crystal	symmetry	functional	formation energy [eV/atom]
Ga₂ScYN₄	C2/m	MACE-MPA-0 (machine-learned potential)	-0.9
Zn₅S₂SeTe₂	C2/m	PBEsol	-0.3
Rh₄YLa₃	Cm	MACE-MPA-0 (machine-learned potential)	-0.8
MoAgPt	I4mm	RPA@r²SCAN	0.0
K2I3Cl	P-1	r2SCAN	-1.3
BiLuSr₂O₆	C2/m	MS0	-2.6
Sn₃Cd₃S₄Se₂	P3m1	LDA	-0.5
Ti₂CN₄	P-3m1	PET-MAD-S 1.6 (machine-learned potential)	-1.1